C₁₀H₁₂P₂O₈S₂ in P1̄, #2; HSE06+D3(BJ); heat of formation -0.31 eV/atom